Crystal, Symmetry, System, Method, Mean atomic volume [Å3/atom]
C₁₀H₄Bi₂S₂, P2₁/c, under biaxial strain of +1% in the (001) plane, HSE06+D3(BJ), 13.9
Ca₂SnBiO₆, R3, -, DFT (PBEsol), 13.9
Zr3Bi2Sb, Cmcm, -4.5% uniaxial strain along [010], DFT (r2SCAN), 24.2
Ti₂Se₅S, Pm, -, GFN1-xTB (tight binding), 18.0